Task: estimate the r2SCAN meta-GGA result for MnSi2 in P4/mmm, #123.
Answer: ΔH_f -0.2 eV atom⁻¹

Q: What does r2SCAN meta-GGA give for TaOsB in Pnma, #62?
A: The ΔH_f is -0.4 eV atom⁻¹.

Q: What does r2SCAN meta-GGA give for Li2PbO3 in C2/c?
A: The ΔH_f is -1.6 eV atom⁻¹.

Task: estimate the r2SCAN meta-GGA result for Hg3Ga2S6 in C2.
Answer: ΔH_f -0.5 eV atom⁻¹

Q: What does r2SCAN meta-GGA give for CuFe6Cr2Te6 in P-1, #2?
A: The ΔH_f is -0.1 eV atom⁻¹.

Q: What does r²SCAN+rVV10 give for MnP-type PdSi in Pnma?
A: The ΔH_f is -0.5 eV atom⁻¹.
As measured, it has a formation enthalpy of -57.8 kJ/mol.

Task: estimate the r²SCAN+rVV10 result for K2MgHfTe4 in P2/m, #10.
Answer: ΔH_f -1.1 eV atom⁻¹

Q: What does r2SCAN meta-GGA give for Mg8Ni15RuIn8 in F-43m, #216?
A: The ΔH_f is -0.2 eV atom⁻¹.

Q: What does r2SCAN meta-GGA give for Ti3C2N in Immm, #71?
A: The ΔH_f is -1.3 eV atom⁻¹.

Task: estimate the HSEsol result for Cs2PtGeO4 in P42/n.
Answer: ΔH_f -1.4 eV atom⁻¹

Q: What does optB86b-vdW give for Mo2(ClF6)(PF6)F12 in Fm-3m, #225?
A: The ΔH_f is -2.0 eV atom⁻¹.

Q: What does r2SCAN meta-GGA give for CsOs12Si10Sb2 in P4/mmm, #123?
A: The ΔH_f is -0.3 eV atom⁻¹.

Task: estimate the r²SCAN+rVV10 result for HgAu2O(CO3) in P1, #1.
Answer: ΔH_f -0.6 eV atom⁻¹

Task: estimate the r²SCAN+rVV10 result for LuInS2 in R-3m.
Answer: ΔH_f -1.6 eV atom⁻¹

Q: What does r2SCAN meta-GGA give for SrCu2GeSe4 in Ama2, #40?
A: The ΔH_f is -0.8 eV atom⁻¹.

Q: What does r2SCAN meta-GGA give for Cu3PSe3S in Pmn21?
A: The ΔH_f is -0.2 eV atom⁻¹.

Task: estimate the r2SCAN meta-GGA result for Ni5SnSi in P4/mmm.
Answer: ΔH_f -0.3 eV atom⁻¹

Q: What does r2SCAN meta-GGA give for Ba13Au14Bi14 in P-3m1?
A: The ΔH_f is -0.9 eV atom⁻¹.

Task: estimate the r²SCAN+rVV10 result for Ag4TeO5 in C2/c, #15.
Answer: ΔH_f -0.6 eV atom⁻¹

Task: estimate the r2SCAN meta-GGA result for LiCuHgHfO4 in P2/c, #13.
Answer: ΔH_f -2.0 eV atom⁻¹

Q: What does r²SCAN+rVV10 give for LiBi3O8 in Cmmm, #65?
A: The ΔH_f is -1.1 eV atom⁻¹.

Q: What does r²SCAN+rVV10 give for AlPO4 in R-3, #148?
A: The ΔH_f is -2.9 eV atom⁻¹.
Experimentally, AlPO4 (berlinite, P3121) has a formation enthalpy of -1733.4 kJ/mol (298.15 K).

Task: estimate the r²SCAN+rVV10 result for Ca2Pd2Ge in Cmce, #64.
Answer: ΔH_f -0.8 eV atom⁻¹

Task: estimate the r2SCAN meta-GGA result for Sc2TeS2 in Fddd, #70.
Answer: ΔH_f -1.9 eV atom⁻¹

Task: estimate the r2SCAN meta-GGA result for KSc2Hf3B8O2 in P-3m1, #164.
Answer: ΔH_f -1.5 eV atom⁻¹

Q: What does r²SCAN+rVV10 give for PoO(TeO3) in Pnma, #62?
A: The ΔH_f is -1.1 eV atom⁻¹.

Q: What does r²SCAN+rVV10 give for HfTaOs2 in Fm-3m, #225?
A: The ΔH_f is -0.5 eV atom⁻¹.

Q: What does HSE06 hybrid DFT give for tetragonal ZrOS in P4/nmm, #129?
A: The ΔH_f is -2.7 eV atom⁻¹.

Task: estimate the r²SCAN+rVV10 result for Cs2GeCl4 in Fmm2.
Answer: ΔH_f -1.8 eV atom⁻¹

Q: What does r²SCAN+U give for NiAl2SiO6 in R3, #146?
A: The ΔH_f is -2.8 eV atom⁻¹.

Task: estimate the r²SCAN+U result for Ba3Ni2PdO9 in P6_3/mmc, #194.
Answer: ΔH_f -1.8 eV atom⁻¹

Q: What does r2SCAN meta-GGA give for Pb7Cr8PoO32 in P1, #1?
A: The ΔH_f is -1.7 eV atom⁻¹.